Simulation summary

Compound & Symmetry & Method & Result \\
\hline
rhombohedral MgCrV3S8 & No. 160 & DFT (r2SCAN) & average atomic basin volume of magnesium from Bader analysis 6.1 Å³; average atomic basin volume of chromium from Bader analysis 9.8 Å³; average atomic basin volume of vanadium from Bader analysis 9.2 Å³; average atomic basin volume of sulfur from Bader analysis 25.0 Å³ \\
tetragonal BiHfSnO6 & No. 102 & DFT (r2SCAN) & average atomic basin volume of bismuth from Bader analysis 15.3 Å³; average atomic basin volume of hafnium from Bader analysis 10.2 Å³; average atomic basin volume of tin from Bader analysis 10.1 Å³; average atomic basin volume of oxygen from Bader analysis 14.0 Å³ \\
rhombohedral CrSeS & No. 160 & r2SCAN+rVV10 & average atomic basin volume of chromium from Bader analysis 9.5 Å³; average atomic basin volume of selenium from Bader analysis 25.8 Å³; average atomic basin volume of sulfur from Bader analysis 23.3 Å³ \\
rhombohedral CsNa2SbBr6 & No. 146 & r2SCAN+rVV10 & average atomic basin volume of cesium from Bader analysis 40.2 Å³; average atomic basin volume of sodium from Bader analysis 9.6 Å³; average atomic basin volume of antimony from Bader analysis 21.6 Å³; average atomic basin volume of bromine from Bader analysis 42.1 Å³ \\
trigonal HgCdZnF6 & No. 163 & DFT (r2SCAN) & average atomic basin volume of mercury from Bader analysis 18.5 Å³; average atomic basin volume of cadmium from Bader analysis 14.7 Å³; average atomic basin volume of zinc from Bader analysis 8.5 Å³; average atomic basin volume of fluorine from Bader analysis 14.0 Å³ \\
tetragonal CsKHgO2 & No. 107 & DFT (r2SCAN) & average atomic basin volume of cesium from Bader analysis 34.4 Å³; average atomic basin volume of potassium from Bader analysis 22.3 Å³; average atomic basin volume of mercury from Bader analysis 32.9 Å³; average atomic basin volume of oxygen from Bader analysis 18.4 Å³ \\
C4H2Cl2N4O2 & C2/c & r2SCAN+rVV10 & average atomic basin volume of carbon from Bader analysis 6.8 Å³; average atomic basin volume of hydrogen from Bader analysis 2.7 Å³; average atomic basin volume of oxygen from Bader analysis 15.8 Å³; average atomic basin volume of nitrogen from Bader analysis 13.8 Å³; average atomic basin volume of chlorine from Bader analysis 28.1 Å³ \\
rhombohedral La3Pt7B2 & No. 166 & DFT (r2SCAN) & average atomic basin volume of lanthanum from Bader analysis 19.6 Å³; average atomic basin volume of platinum from Bader analysis 19.6 Å³; average atomic basin volume of boron from Bader analysis 6.6 Å³ \\
tetragonal BaLa2In2 & No. 127 & DFT (r2SCAN) & average atomic basin volume of barium from Bader analysis 32.1 Å³; average atomic basin volume of lanthanum from Bader analysis 27.6 Å³; average atomic basin volume of indium from Bader analysis 41.9 Å³ \\
orthorhombic Sr3PtSn2 & No. 62 & DFT (r2SCAN) & average atomic basin volume of strontium from Bader analysis 22.7 Å³; average atomic basin volume of platinum from Bader analysis 33.8 Å³; average atomic basin volume of tin from Bader analysis 47.9 Å³ \\
rhombohedral LaScTe2 & No. 160 & r2SCAN+rVV10 & average atomic basin volume of lanthanum from Bader analysis 27.1 Å³; average atomic basin volume of scandium from Bader analysis 12.5 Å³; average atomic basin volume of tellurium from Bader analysis 38.8 Å³ \\
tetragonal Ba2Zn3In4Al & No. 115 & DFT (r2SCAN) & average atomic basin volume of barium from Bader analysis 27.9 Å³; average atomic basin volume of zinc from Bader analysis 21.7 Å³; average atomic basin volume of indium from Bader analysis 29.0 Å³; average atomic basin volume of aluminum from Bader analysis 19.7 Å³ \\
rhombohedral Y4MgPdZn2 & No. 166 & DFT (r2SCAN) & average atomic basin volume of yttrium from Bader analysis 18.2 Å³; average atomic basin volume of magnesium from Bader analysis 15.2 Å³; average atomic basin volume of palladium from Bader analysis 32.2 Å³; average atomic basin volume of zinc from Bader analysis 33.2 Å³ \\
Mn4Pd5Ag & Pmmm & DFT (r2SCAN) & average atomic basin volume of manganese from Bader analysis 11.4 Å³; average atomic basin volume of palladium from Bader analysis 17.7 Å³; average atomic basin volume of silver from Bader analysis 15.9 Å³ \\
rhombohedral HgMnI2 & No. 166 & r2SCAN+U+rVV10 & average atomic basin volume of mercury from Bader analysis 42.9 Å³; average atomic basin volume of manganese from Bader analysis 13.4 Å³; average atomic basin volume of iodine from Bader analysis 41.4 Å³ \\
Zr6RhN & P-1 & DFT (r2SCAN) & average atomic basin volume of zirconium from Bader analysis 19.0 Å³; average atomic basin volume of rhodium from Bader analysis 29.6 Å³; average atomic basin volume of nitrogen from Bader analysis 11.9 Å³ \\